Computed values

LiAgIn2Se4 (I-4) was studied in r²SCAN+rVV10, where its formation energy per atom equals -0.8 eV per atom.